{"formula": "Cu", "sg": "Fm-3m", "case": "cleavage through a sheet of V on Cu sites in the (111) plane, 4.52 V per nm² or 1 per 4 primitive cells of the plane, neutral cell, cut between atomic planes 2.06 Å apart", "xc": "r2SCAN meta-GGA", "remark": "not checked against measurements; the guest has several magnetic states, and may not be in the lowest", "relative change in the peak traction (from the pure crystal's) [%]": 3.9}